Task: estimate the PBEsol result for Zn2GeSiN4 (P21) (+4.5% shear deformation between [001] and [010]).
Answer: electron band mass 0.26 m₀

Task: estimate the PET-MAD-S 1.6 (machine-learned potential) result for AuCoAs2 (P-3m1) (-1.5% biaxial strain in the (10-10) plane).
Answer: mean biaxial stress (tension positive) -1.333 GPa

Task: estimate the PET-OMat-S (machine-learned potential) result for SnGeSi14 (P-42m) (+1.6% biaxial strain in the (001) plane).
Answer: volume per atom 22 Å³ per atom

Task: estimate the PBE result for Si5GeSb8 (Pm).
Answer: E_form 0.4 eV atom⁻¹